Simulation summary

crystal, symmetry, case, theory, remark, result, measured
Fe2NaAs2, I4/mmm, -, DFT-PBE, doubtful, "near-Fermi-level density of states (DOS, window half-width ≈ 0.2 eV) 0.675 states/eV per atom; spin polarization P close to the Fermi level -17.35 %; maximum local spin moment 1.430 μB", -
Al2CuNi, P4/mmm, -, DFT-PBEsol, -, "near-Fermi-level density of states (DOS, window half-width ≈ 0.2 eV) 0.223 states/eV per atom; average Fermi velocity 9.280 10⁵ m/s; Hill shear modulus 69.00 GPa; Young's modulus (Voigt–Reuss–Hill average) 179.9 GPa; elastic modulus C11 200.4 GPa; elastic modulus C12 129.6 GPa", -
calcium disilicide (CaSi2), P-3m1, with the lattice vectors of BaSi2, DFT-PBE, -, "near-Fermi-level density of states (DOS, window half-width ≈ 0.2 eV) 0.191 states/eV per atom", -
Ru2IrCuAl4, Pmmm, -, WC, -, "near-Fermi-level density of states (DOS, window half-width ≈ 0.2 eV) 0.292 states/eV per atom", -
L10 CuNi, P4/mmm, under uniaxial strain of +0.5% in the [110] direction, DFT (LDA), doubtful, "near-Fermi-level density of states (DOS, window half-width ≈ 0.2 eV) 1.092 states/eV per atom", -
PbYPS, P4/mmm, "(001) biaxial strain, ε∥ = +2.4%, ε⊥ = 0", DFT-PBE, -, "near-Fermi-level density of states (DOS, window half-width ≈ 0.2 eV) 0.072 states/eV per atom; elastic strain energy 15.34 meV per atom; mean in-plane stress σ∥ (positive = tensile) 4.003 GPa", -
NiPtCo2Si4, Pm, 6 GPa, WC, -, "near-Fermi-level density of states (DOS, window half-width ≈ 0.2 eV) 0.289 states/eV per atom", -
cubic lanthanum manganite, -, 9 GPa, DFT-PBE, -, "near-Fermi-level density of states (DOS, window half-width ≈ 0.2 eV) 0.233 states/eV per atom; spin polarization P close to the Fermi level -27.43 %; maximum local spin moment 2.856 μB", "LaMnO3 (perovskite, Pnma) at ambient pressure: ordered moment 3.9 μB (for Mn)"
VZr2N3, P-6m2, with the lattice vectors of Nb2VN3, DFT (LDA), -, "near-Fermi-level density of states (DOS, window half-width ≈ 0.2 eV) 0.511 states/eV per atom", -
NbTeF2, P4/mmm, (001)-plane biaxial strain: +3.6%, DFT-PBEsol, -, "near-Fermi-level density of states (DOS, window half-width ≈ 0.2 eV) 0.643 states/eV per atom; average Fermi velocity 4.192 10⁵ m/s; elastic strain energy 36.39 meV per atom; mean in-plane stress σ∥ (positive = tensile) 6.874 GPa", -
BiGaIn2Li4, R-3m, -, WC, doubtful, "near-Fermi-level density of states (DOS, window half-width ≈ 0.2 eV) 0.321 states/eV per atom", -
AlB2-type niobium diboride, -, 10 GPa, rSCAN, -, "near-Fermi-level density of states (DOS, window half-width ≈ 0.2 eV) 0.314 states/eV per atom; average Fermi velocity 8.832 10⁵ m/s", -